| Crystal | Symmetry | System | Theory | Result |
|---|---|---|---|---|
| AuPd4In | Cmmm | - | rVV10 | computed band gap 0.00 eV |
| MgCd2ZnSe4 | P-42m | - | AM05 | Voigt–Reuss–Hill shear modulus 16.12 GPa; E_VRH 43.84 GPa; elastic stiffness c11 64.78 GPa; elastic stiffness c12 45.98 GPa; elastic stiffness c13 45.97 GPa |
| NaCaAs | F-43m | - | DFT-LDA | computed band gap 1.75 eV |
| Sr2CaGa2P4 | P1 | uniaxial [100] strain of +1% | PET-MAD-S 1.6 (machine-learned potential) | average volume per atom 24.1 Å³ per atom |